DFT results

Calculations on the (110) surface of TaW2Mo (space group P4mm) (6.7 Å film) with DFT-r2SCAN yield a surface energy of 3.37 J/m².
Calculations on ordered W0.5Mo0.5SSe (space group #10) with PET-MAD-S 1.6+D3(BJ) (machine-learned potential) yield a formation energy of -0.86 eV per atom.
With r2SCAN+D3(BJ)-ATM, we obtain for a F-on-O substitution (F_O) (site 3 of 6) in In2 O6 V1 Zn1 (space group #1) (1 in 18) a calculated gap between filled and empty levels of 0.518 eV.
Calculations on an Au-on-Zn substitution (Au_Zn) (next to 4 Se) in ordered Hg0.5Zn0.5Se0.5Te0.5 (space group #115) (1 in 8) with vdW-DF2 (remark: doubtful) yield a net spin moment of the cell of 0.006 μB and a largest spin moment on one atom of 0.000 μB.
With DFT-PBEsol, we obtain for the (11-20) surface of YCuSe2 (space group P3m1) (6.1 Å film) a surface energy of 0.70 J/m².
With DFT-HSE06, we obtain for the (11-20) surface of Ca1 Ge2 La1 Pd4 (space group #187) (8.7 Å film) a work function of 3.90 eV.
Calculations on the (100) surface of O4 Sc4 Se4 Ti1 (space group #12) (13.1 Å film) with DFT-HSE06 (remark: doubtful) yield a calculated smallest direct gap of 0.221 eV.
With MACE-MPA-0 (machine-learned potential), we obtain for CoNi2 (space group Immm) a lowest optical phonon at the zone centre (negative if imaginary) of 169.8 cm⁻¹.
Calculations on Hf1 Ni6 Sb1 (space group #123) with DFT-r2SCAN yield a density of states within about 0.4 eV of the Fermi level of 0.518 states/eV per atom.
Calculations on Br substituting for O (2-fold site) in BaSi4O9 (space group P-6c2) (1 in 18) with DSH yield a calculated gap between filled and empty levels of 3.907 eV, a net spin moment of the cell of 1 μB and a largest spin moment on one atom of 0.097 μB.
With DFT-PBEsol, we obtain for a neutral Al-site vacancy (V_Al) in Al4 Co1 Ni2 Ru1 (space group #123) (32-atom cell, from the pure elements) a formation energy of 3.09 eV.
With vdW-DF-cx, we obtain for Pt5 Ta4 (space group #139) a density of states within about 0.4 eV of the Fermi level of 0.881 states/eV per atom.